First-principles data

Q: What does DFT (LDA) give for Hf3SeS2 (Cmcm, no. 63) (remark: doubtful: it includes the strain energy of another functional's geometry)?
A: The energy of mixing from HfSe and HfS in the P63/mmc structure is 18.48 meV/atom.